First-principles data

HSE06 predicts that LiInSSe (I212121) (+3% strain along [100], no Poisson relaxation) has a calculated min. direct gap of 2.836 eV.

HISS predicts that Mg2AgGaTe4 (I-42m) has a calculated min. direct gap of 2.568 eV, a hole effective mass mh* harmonically averaged over directions of 0.435 mₑ, a G_Hill of 15.96 GPa, a Hill-averaged Young's modulus of 42.52 GPa, a stiffness matrix element C11 of 55.94 GPa and a stiffness matrix element C12 of 35.27 GPa.

PBEsol predicts that Au2AgCuIn2 (C2) (remark: without LO-TO splitting) has a highest optical phonon frequency at Γ of 226 cm⁻¹.

r2SCAN predicts that Ru2Si (P-62m) (at the lattice parameters of Co2Si) (remark: without LO-TO splitting) has a highest optical phonon frequency at Γ of 653 cm⁻¹.

PBEsol predicts that Ba2SrMn2O8 (R-3m) has a V/N of 14.7 Å3/atom.

PBEsol gives Hf2ZrTaN4 (P3m1) a formation energy from the elements of -1.70 eV atom⁻¹.

HSE06 predicts that YAgS2 (P2/m) has a calculated electronic band gap of 2.98 eV.

r2SCAN gives MgZr3 (I4/mmm) (remark: doubtful) a bare c-axis plasma frequency ωp,c of 2.378 eV.

r2SCAN predicts that ThTlInF6 (P-6) (biaxially strained by +1.5% in the (0001) plane) has a unit-cell parameter a of 6.956 Å, a lattice parameter c of 3.813 Å, a density ρ of 6.913 g/cc, a ⟨dNN⟩ of 2.454 Å, a smallest first-neighbour distance of indium of 2.767 Å and a largest In–ligand distance in the first coordination shell of 3.045 Å.

HSE06 predicts that Fe3CoB2 (Fmm2) has a magnetic moment of 1.66 μ_B/atom.

r2SCAN+rVV10 gives Sn3O2I2 (C2/m) a density ρ of 5.647 g/cc, a ⟨dNN⟩ of 2.467 Å, a unit-cell parameter a of 11.61 Å, a lattice constant b of 3.838 Å, a lattice parameter c of 8.528 Å and a β (conventional cell) of 96.62 degrees.

HSE06 predicts that Ga2Al3P3As2 (Imm2) has a calculated electronic band gap of 2.12 eV.